Calculated properties

Compound, Space group, Method, Result
SrBiO(AsO4), P-1, r2SCAN + spin-orbit coupling, magnitude of the valence-band spin splitting 0.00 meV; linear-in-k valence-band spin-splitting parameter 0.00 eV Å; spin-orbit-induced spin splitting in the conduction band 0.00 meV; conduction band spin splitting parameter α_c 0.00 eV Å
Li2SrGeO4, P3121, r2SCAN + spin-orbit coupling, magnitude of the valence-band spin splitting 12 meV; linear-in-k valence-band spin-splitting parameter 0.07 eV Å; spin-orbit-induced spin splitting in the conduction band 0.00 meV
dolomite-type MgCd(CO3)2, R-3, r2SCAN + spin-orbit coupling, magnitude of the valence-band spin splitting 0.00 meV; linear-in-k valence-band spin-splitting parameter 0.00 eV Å; spin-orbit-induced spin splitting in the conduction band 0.00 meV; conduction band spin splitting parameter α_c 0.00 eV Å
BaSeO4, P21/c, r2SCAN + spin-orbit coupling, magnitude of the valence-band spin splitting 0.00 meV; linear-in-k valence-band spin-splitting parameter 0.00 eV Å; spin-orbit-induced spin splitting in the conduction band 0.00 meV; conduction band spin splitting parameter α_c 0.00 eV Å
TlAgSr2Br6, R3, r2SCAN + spin-orbit coupling, magnitude of the valence-band spin splitting 10 meV; linear-in-k valence-band spin-splitting parameter 0.14 eV Å; spin-orbit-induced spin splitting in the conduction band 0.00 meV; conduction band spin splitting parameter α_c 0.13 eV Å
PaS4I, P21/m, r2SCAN + spin-orbit coupling, magnitude of the valence-band spin splitting 0.00 meV; linear-in-k valence-band spin-splitting parameter 0.00 eV Å; spin-orbit-induced spin splitting in the conduction band 0.00 meV; conduction band spin splitting parameter α_c 0.00 eV Å
C10H10N2O3, P-1, r2SCAN + spin-orbit coupling, magnitude of the valence-band spin splitting 0.00 meV; linear-in-k valence-band spin-splitting parameter 0.00 eV Å; spin-orbit-induced spin splitting in the conduction band 0.00 meV; conduction band spin splitting parameter α_c 0.00 eV Å
Sr4SbBr5, Immm, r2SCAN + spin-orbit coupling, magnitude of the valence-band spin splitting 0.00 meV; linear-in-k valence-band spin-splitting parameter 0.00 eV Å; spin-orbit-induced spin splitting in the conduction band 0.00 meV; conduction band spin splitting parameter α_c 0.00 eV Å
YInTe2, P2/m, r2SCAN + spin-orbit coupling, magnitude of the valence-band spin splitting 0.00 meV; linear-in-k valence-band spin-splitting parameter 0.00 eV Å; spin-orbit-induced spin splitting in the conduction band 0.00 meV; conduction band spin splitting parameter α_c 0.00 eV Å
NaNbOBr4, C2, r2SCAN + spin-orbit coupling, magnitude of the valence-band spin splitting 3 meV; spin-orbit-induced spin splitting in the conduction band 16 meV
RbLa2C6O6N6Cl, P63/m, r2SCAN + spin-orbit coupling, magnitude of the valence-band spin splitting 0.00 meV; linear-in-k valence-band spin-splitting parameter 0.00 eV Å; spin-orbit-induced spin splitting in the conduction band 0.00 meV; conduction band spin splitting parameter α_c 0.00 eV Å
Cs3RbMg2Pb2, Pm, r2SCAN + spin-orbit coupling, magnitude of the valence-band spin splitting 35 meV; spin-orbit-induced spin splitting in the conduction band 10 meV; conduction band spin splitting parameter α_c 0.54 eV Å
SrAg2GeF8, P2/m, r2SCAN + spin-orbit coupling, magnitude of the valence-band spin splitting 0.00 meV; linear-in-k valence-band spin-splitting parameter 0.00 eV Å; spin-orbit-induced spin splitting in the conduction band 0.00 meV; conduction band spin splitting parameter α_c 0.00 eV Å
MgSO3·6H2O, R3, r2SCAN + spin-orbit coupling, magnitude of the valence-band spin splitting 0.00 meV; spin-orbit-induced spin splitting in the conduction band 0.00 meV
SrSn4Te5, Immm, r2SCAN + spin-orbit coupling, magnitude of the valence-band spin splitting 0.00 meV; linear-in-k valence-band spin-splitting parameter 0.00 eV Å; spin-orbit-induced spin splitting in the conduction band 0.00 meV; conduction band spin splitting parameter α_c 0.00 eV Å
Mg2CoH5, P4/nmm, r2SCAN + spin-orbit coupling, magnitude of the valence-band spin splitting 0.00 meV; linear-in-k valence-band spin-splitting parameter 0.00 eV Å; spin-orbit-induced spin splitting in the conduction band 0.00 meV; conduction band spin splitting parameter α_c 0.00 eV Å
K2UO2Se2, C2/m, r2SCAN + spin-orbit coupling, magnitude of the valence-band spin splitting 0.00 meV; linear-in-k valence-band spin-splitting parameter 0.00 eV Å; spin-orbit-induced spin splitting in the conduction band 0.00 meV; conduction band spin splitting parameter α_c 0.00 eV Å
Cs2Rb3H5, C2/m, r2SCAN + spin-orbit coupling, magnitude of the valence-band spin splitting 0.00 meV; linear-in-k valence-band spin-splitting parameter 0.00 eV Å; spin-orbit-induced spin splitting in the conduction band 0.00 meV; conduction band spin splitting parameter α_c 0.00 eV Å
LiLaSiO4, P21/c, r2SCAN + spin-orbit coupling, magnitude of the valence-band spin splitting 0.00 meV; linear-in-k valence-band spin-splitting parameter 0.00 eV Å; spin-orbit-induced spin splitting in the conduction band 0.00 meV; conduction band spin splitting parameter α_c 0.00 eV Å
AlPS4, I222, r2SCAN + spin-orbit coupling, magnitude of the valence-band spin splitting 4 meV; spin-orbit-induced spin splitting in the conduction band 0.00 meV
Tl2UF8, I4/mmm, r2SCAN + spin-orbit coupling, magnitude of the valence-band spin splitting 0.00 meV; linear-in-k valence-band spin-splitting parameter 0.00 eV Å; spin-orbit-induced spin splitting in the conduction band 0.00 meV; conduction band spin splitting parameter α_c 0.00 eV Å
PbZrO3, P21/c, r2SCAN + spin-orbit coupling, magnitude of the valence-band spin splitting 0.00 meV; linear-in-k valence-band spin-splitting parameter 0.00 eV Å; spin-orbit-induced spin splitting in the conduction band 0.00 meV; conduction band spin splitting parameter α_c 0.00 eV Å
Ag2Ta2O3F6, P212121, r2SCAN + spin-orbit coupling, magnitude of the valence-band spin splitting 3 meV; spin-orbit-induced spin splitting in the conduction band 0.00 meV; conduction band spin splitting parameter α_c 0.08 eV Å
LaBiO3, R3c, r2SCAN + spin-orbit coupling, magnitude of the valence-band spin splitting 5 meV; spin-orbit-induced spin splitting in the conduction band 280 meV; conduction band spin splitting parameter α_c 1.2 eV Å